[RPBE//rev-vdW-DF2] CHCCHCC(ads) on (Al,Co)-terminated CoAl(110) with AlCl(ads) already present at 5.5 nm⁻², lateral cell area: 0.91 nm² (remark: the same calculation in rev-vdW-DF2 missed its lab check on clean surfaces; an adsorbed state may be short-lived): E_f (vs. CH₄(g), H₂(g)) = 9.27 eV, E_ads − E_ads(clean surface), positive if weaker = 1.69 eV